First-principles data

Compound	Symmetry	System	Functional	Remark	Defect formation enthalpy ΔHf [eV]
Ti4TaC4	I4/m	neutral C interstitial, 36-atom cell, from the pure elements	r²SCAN+SOC	doubtful: it includes the strain energy of another functional's geometry	-2.55
rhombohedral Al₄As₄InSb	#160	neutral Cuᵢ defect, 40-atom cell, μi = μi(pure element)	r²SCAN	-	1.84
In2Ga5Sb7	R3m	neutral Ga vacancy (site 4 of 5), 42-atom cell, from the pure elements	r²SCAN	doubtful	2.48
trigonal CoIn₈ intermetallic	#157	neutral V_In defect (next to 1 Co and 8 In), In-rich limit, 27-atom supercell	r²SCAN	-	0.60